Simulation summary

Cu₃Au (Pm3̄m), (111) cleavage, ordered fcc (L1₂); DFT (r2SCAN) (remark: this method missed its lab check; leaves out plastic flow and lattice trapping); minimum Griffith mode-I fracture toughness over crack-front directions 0.67 MPa m^0.5; maximum Griffith mode-I fracture toughness over crack-front directions 0.68 MPa m^0.5
LiF (Fm-3m), cleavage on the (111) plane; DFT (r2SCAN) (remark: this method missed its lab check; a lower structure may be missing; may depend on the slab's thickness; leaves out plastic flow and lattice trapping); mode I Griffith fracture toughness 0.55 MPa m^0.5
TaAl₃ (I4/mmm), (101) cleavage, TiAl3 prototype, Pearson symbol tI8; DFT (r2SCAN) (remark: this method missed its lab check; r2SCAN probably overstates the clean faces' magnetism; leaves out plastic flow and lattice trapping); minimum Griffith mode-I fracture toughness over crack-front directions 1.06 MPa m^0.5; maximum Griffith mode-I fracture toughness over crack-front directions 1.07 MPa m^0.5
IrAl₃ (P6₃/mmc), (101̄0) cleavage, in the Na₃As structure; DFT (r2SCAN) (remark: this method missed its lab check; leaves out plastic flow and lattice trapping); minimum Griffith mode-I fracture toughness over crack-front directions 0.58 MPa m^0.5; maximum Griffith mode-I fracture toughness over crack-front directions 0.75 MPa m^0.5
Hf (P63/mmc), cleavage on the (11-20) plane; DFT (r2SCAN) (remark: this method missed its lab check; r2SCAN probably overstates the clean faces' magnetism; leaves out plastic flow and lattice trapping); mode I Griffith fracture toughness 0.83 MPa m^0.5